Simulation summary

Task: estimate the r2SCAN meta-GGA result for RbNbOCl4 (space group C2).
Answer: electron effective mass 2.60 m₀

Q: What does r²SCAN+U give for tetragonal CrSbO₄ (space group I4₁md)?
A: The electron effective mass is 0.39 m₀.